[PBEsol] hcp Co [P63/mmc], (10-10) surface, 12.8 Å film: γ_surf = 2.7 J/m2; vs experimental value: Co (β (HCP), P63/mmc): mean surface energy = 2.1 J/m²
[PBE] orthorhombic titanium monoselenide [Pnma], (100)-oriented surface, 16.0 Å film (remark: doubtful: the cells may differ in a second way, such as a distortion that only some of them made, so their differences needn't come from the stated change): electronic density of states near the Fermi level (within about 0.2 eV) = 0.817 states/eV per atom
[r²SCAN] hexagonal Nb3HfC2N2 [P-6m2], sulfur on the nitrogen site (S(N)), 1 in 8: substitutional energy = 2.5 eV
[HSE06+D3(BJ)-ATM] In2AsSb [R3m], (11-20) surface, 11.2 Å film: ionization energy = 5.0 eV
[HSE03] rhombohedral AlInMgO4 [R3m], mercury on the aluminum site (Hg(Al)), 1 in 4 (remark: doubtful): cell spin magnetic moment = 1 Bohr magnetons
[HSE06@PBE] Li4SrSe2Br2 [P4/mmm]: computed max. energy gap near E_F = 3.768 eV, computed electronic gap between occupied and empty levels = 3.768 eV
[HSE06@PBE] orthorhombic LaSO [Cmce]: computed E_g^dir = 3.146 eV
[r²SCAN] tetragonal SnNiAu [I4/mmm], (001)-oriented surface, 12.5 Å film: γ_surf = 0.7 J/m2